{"compound": "tetragonal NbP (niobium phosphide)", "space_group": "I4_1md", "system": "neutral Nb vacancy, 36-atom host supercell, P-rich regime", "method": "r2SCAN meta-GGA", "remark": "doubtful", "energy of formation [eV]": 2.5}
{"compound": "monoclinic SnGeSi6O16", "space_group": "C2", "system": "neutral O vacancy (site 3 of 8), 24 atoms per supercell, pure elements as reference", "method": "DFT (PBEsol)", "energy of formation [eV]": 3.8}
{"compound": "hexagonal yttrium scandium boride YSc3B8", "space_group": "P6/mmm", "system": "neutral Sc vacancy, 24 atoms per supercell, pure elements as reference", "method": "PET-OMAD-S (machine-learned potential)", "energy of formation [eV]": 5.5}
{"compound": "rhombohedral aluminum indium nitride AlInN2", "space_group": "R-3m", "system": "neutral Al on the In site, 28 atoms per supercell, pure elements as reference", "method": "DFT (PBE)", "remark": "doubtful: it includes the strain energy of another functional's geometry", "energy of formation [eV]": -2.9}
{"compound": "orthorhombic InGaZnO4 (IGZO)", "space_group": "Imma", "system": "neutral Zn on the In site, 28 atoms per supercell, pure elements as reference", "method": "PBE+D3", "remark": "doubtful: it includes the strain energy of another functional's geometry", "energy of formation [eV]": 1.4}
{"compound": "rhombohedral aluminum carbide", "system": "neutral C vacancy (5-fold site), biaxially strained by +1.5% in the (0001) plane, supercell of 49 atoms, aluminum-rich", "method": "DFT-LDA", "remark": "doubtful: it includes the strain energy of another functional's geometry", "energy of formation [eV]": 2.9}
{"compound": "wurtzite magnesium telluride", "system": "neutral Te vacancy, 36-atom host supercell, Te-rich regime", "method": "r2SCAN meta-GGA", "energy of formation [eV]": 4.1}
{"compound": "rhombohedral tantalum tungsten molybdenum nitride TaWMoN3", "space_group": "R3", "system": "neutral C interstitial defect, 24 atoms per supercell, pure elements as reference", "method": "DFT-LDA", "remark": "doubtful: it includes the strain energy of another functional's geometry", "energy of formation [eV]": 3.5}
{"compound": "tetragonal AlPS2Se2", "space_group": "P-4", "system": "neutral P interstitial, 24 atoms per supercell, pure elements as reference", "method": "r²SCAN+rVV10", "remark": "doubtful: it includes the strain energy of another functional's geometry", "energy of formation [eV]": 1.6}
{"compound": "tetragonal scandium aluminum nitride ScAlN2", "space_group": "P4/mmm", "system": "neutral Al vacancy, 64 atoms per supercell, pure elements as reference", "method": "r²SCAN+rVV10", "energy of formation [eV]": 6.0}
{"compound": "Li6ZnCl8", "space_group": "Fm-3m", "system": "neutral Cl interstitial, 30-atom cell, from the pure elements", "method": "MACE-MPA-0+D3(BJ) (machine-learned potential)", "energy of formation [eV]": 1.7}
{"compound": "monoclinic SrTiO3 (strontium titanate)", "space_group": "Pm", "system": "neutral O interstitial, 30 atoms per supercell, pure elements as reference", "method": "DFT (PBEsol)", "energy of formation [eV]": 1.3}
{"compound": "Al6As3SbP2", "space_group": "Cm", "system": "neutral Sb-on-P antisite, 36-atom cell, from the pure elements", "method": "PET-OMat-S (machine-learned potential)", "energy of formation [eV]": 1.2}
{"compound": "ScTaO4", "space_group": "Cmmm", "system": "neutral Sc-on-Ta antisite, 24-atom cell, from the pure elements", "method": "SevenNet-l3i5 (machine-learned potential)", "energy of formation [eV]": 3.0}
{"compound": "tetragonal potassium manganese chloride K3Mn2Cl7", "space_group": "I4/mmm", "system": "neutral K vacancy (12-fold site), 24 atoms per supercell, pure elements as reference", "method": "MACE-MPA-0 (machine-learned potential)", "energy of formation [eV]": 3.3}
{"compound": "monoclinic Zr2Hf4C3N3", "space_group": "Cm", "system": "neutral N vacancy (site 3 of 3), 24 atoms per supercell, pure elements as reference", "method": "DFT (PBE)", "energy of formation [eV]": 2.9}